Task: estimate the LAK on r²SCAN geometries result for an O atom (bonded to 1 In and 4 Zn; to 1 In and 3 Zn without the defect; 2.97 Å from the defect) at interstitial H (charge -1; as a hydroxyl; nearest metals Zn at 2.4 Å, In at 2.5 Å, Zn at 2.6 Å, In at 2.7 Å and Zn at 2.7 Å) in amorphous ternary oxide containing indium and zinc in a mole ratio of 1 to 2 (remark: such values missed their lab check; a learned potential made the glass; it may ionize in a larger cell; metals trap two of the electrons, and in HSE06 such forms are almost never as stable as charge +1).
Answer: ¹⁷O quadrupole coupling constant (C_Q) -2.67 MHz

Q: What does r²SCAN with semicore states give for an O atom (bonded to 4 In at 2.10 to 2.31 Å) in glassy In2O3 (defect-free, melt-quenched sample 6) (remark: such values missed their lab check; a learned potential made the glass)?
A: The ¹⁷O quadrupole coupling constant (C_Q) is 2.06 MHz.

Q: What does HSE06 on r²SCAN geometries give for an O atom (bonded to 1 Ga and 2 Zn; to 1 Ga and 3 Zn without the defect; 2.81 Å from the defect) at an O vacancy holding one H (charge -1; as H on metal; the missing O was bonded to 1 Ga and 3 Zn; nearest metals Zn at 1.7 Å, Ga at 1.8 Å, Zn at 2.1 Å, Zn at 2.1 Å and Ga at 3.4 Å) in amorphous phase of In-Ga-Zn-O with 1:3:6 cation stoichiometry (remark: such values missed their lab check; a learned potential made the glass; it may ionize in a larger cell; metals trap two of the electrons, and in HSE06 such forms are almost never as stable as charge +1)?
A: The ¹⁷O quadrupole coupling constant (C_Q) is 4.37 MHz.

Q: What does DFT-r2SCAN give for an O atom (bonded to 4 In; 2.97 Å from the defect) at an O vacancy (charge 0; the missing O was bonded to 4 In; nearest metals In at 1.8 Å, In at 2.1 Å, In at 2.3 Å, In at 2.7 Å and Ga at 3.7 Å) in amorphous ternary oxide containing indium and gallium in a mole ratio of 2 to 1 (remark: such values missed their lab check; a learned potential made the glass)?
A: The ¹⁷O quadrupole coupling constant (C_Q) is -3.75 MHz and the η (EFG) is 0.43.